At the PBEsol level, HfFeIr2Co2Al2 in P-4m2 shows a density of 12.19 g/cm³, a mean distance to the nearest neighbour of 2.559 Å, a lattice constant a of 4.227 Å, a lattice constant c of 6.031 Å and a mean distance from Al to its 12 nearest neighbours of 2.728 Å.
At the PBEsol level, Cs2TeSeS4 in P1 shows a density of 3.784 g/cm³, a mean distance to the nearest neighbour of 2.496 Å, a lattice constant a of 6.284 Å, a lattice constant b of 6.348 Å, a lattice constant c of 7.344 Å and a mean distance from Cs to its 9 nearest neighbours of 3.653 Å.
According to r²SCAN, SrNiCuAu in Pc (superlattice, 2/2 stacking) has a density of 8.074 g/cm³, a mean distance to the nearest neighbour of 2.556 Å, a lattice constant a of 5.757 Å, a lattice constant b of 8.609 Å, a lattice constant c of 7.513 Å and a β of the conventional cell of 116.0 °.
According to r²SCAN, TiGeO4 in P21 (4 + 4 superlattice) has a density of 3.023 g/cm³, a mean distance to the nearest neighbour of 1.772 Å, a lattice constant a of 5.158 Å, a lattice constant b of 5.381 Å, a lattice constant c of 14.60 Å and a β of the conventional cell of 90.15 °.
According to r²SCAN, Ti2NbMo3 in C2/m has a density of 8.115 g/cm³, a mean distance to the nearest neighbour of 2.700 Å, a lattice constant a of 10.11 Å, a lattice constant b of 3.178 Å, a lattice constant c of 6.460 Å and a β of the conventional cell of 110.1 °.
At the PBEsol level, Ti2Co4CuRh in P4/mmm (superlattice, 2/2 stacking) shows a density of 8.880 g/cm³, a mean distance to the nearest neighbour of 2.510 Å, a lattice constant a of 3.640 Å, a lattice constant c of 14.05 Å, a mean distance from Cu to its 12 nearest neighbours of 2.520 Å and a mean distance from Rh to its 12 nearest neighbours of 2.569 Å.
At the r²SCAN level, Hf2TaWSi2 in P21/m (superlattice, 4/4 stacking) shows a density of 12.72 g/cm³, a mean distance to the nearest neighbour of 2.607 Å, a lattice constant a of 8.296 Å, a lattice constant b of 3.536 Å, a lattice constant c of 13.85 Å and a β of the conventional cell of 90.08 °.
At the r²SCAN level, TaNbMo8 in P4/m (superlattice, 1/1 stacking) shows a density of 10.74 g/cm³, a mean distance to the nearest neighbour of 2.741 Å, a lattice constant a of 7.121 Å, a lattice constant c of 3.174 Å, a mean distance from Ta to its 8 nearest neighbours of 2.775 Å and a mean distance from Nb to its 8 nearest neighbours of 2.774 Å.
At the HSE06 level, copper cadmium germanium sulfide in I-42m shows a density of 4.549 g/cm³, a mean distance to the nearest neighbour of 2.298 Å, a lattice constant a of 5.520 Å, a lattice constant c of 10.55 Å and a mean distance from S to its 4 nearest neighbours of 2.361 Å. When Cu2CdGeS4 (wurtz-stannite, Pmn21) is measured, the density is 4.595 g/cm³ (300 K, X-ray).
At the PBEsol level, RuWCo2 in Pmm2 (superlattice, 3/3 stacking) shows a density of 13.70 g/cm³, a mean distance to the nearest neighbour of 2.516 Å, a lattice constant a of 2.616 Å, a lattice constant b of 12.46 Å, a lattice constant c of 4.495 Å and a mean distance from Ru to its 12 nearest neighbours of 2.575 Å.
According to PBEsol, Mg4La6GaSn in Cmmm (superlattice, 2/2 stacking) has a density of 5.353 g/cm³, a mean distance to the nearest neighbour of 3.286 Å, a lattice constant a of 5.439 Å, a lattice constant b of 16.41 Å, a lattice constant c of 15.56 Å and a mean distance from Sn to its 12 nearest neighbours of 3.543 Å.
At the r²SCAN level, Ni2Pd2GeSi in P4/mmm (superlattice, 2/2 stacking) shows a density of 8.345 g/cm³, a mean distance to the nearest neighbour of 2.373 Å, a lattice constant a of 3.976 Å, a lattice constant c of 10.85 Å, a mean distance from Ni to its 9 nearest neighbours of 2.554 Å and a mean distance from Pd to its 9 nearest neighbours of 2.666 Å.
At the r²SCAN+D3(BJ) level, NbVSe4 in R3m (1 + 1 superlattice) shows a density of 6.050 g/cm³, a mean distance to the nearest neighbour of 2.548 Å, a lattice constant a of 3.419 Å, a lattice constant c of 37.38 Å, a mean distance from V to its 6 nearest neighbours of 2.511 Å and a mean distance from Nb to its 6 nearest neighbours of 2.587 Å.
According to r²SCAN, D022 VPd3 has a density of 10.59 g/cm³, a mean distance to the nearest neighbour of 2.728 Å, a lattice constant a of 3.858 Å, a lattice constant c of 7.801 Å and a mean distance from Pd to its 12 nearest neighbours of 2.738 Å. Experiment gives it a = 3.847, c = 7.753 Å (D022).
At the r²SCAN level, Y2CdZn in Pmma shows a density of 6.061 g/cm³, a mean distance to the nearest neighbour of 3.095 Å, a lattice constant a of 5.181 Å, a lattice constant b of 3.637 Å, a lattice constant c of 10.34 Å and a mean distance from Cd to its 8 nearest neighbours of 3.211 Å.
At the PBEsol level, LaOH in F-43m shows a density of 5.845 g/cm³, a mean distance to the nearest neighbour of 2.432 Å, a lattice constant a of 5.617 Å and a mean distance from La to its 8 nearest neighbours of 2.432 Å.